DFT results

Task: estimate the RPBE//rev-vdW-DF2 result for CH2NC(ads) on Ru(0001) (remark: the same calculation in rev-vdW-DF2 missed its lab check).
Answer: E_form (ref. CH4(g), NH3(g), H2(g)) 3.49 eV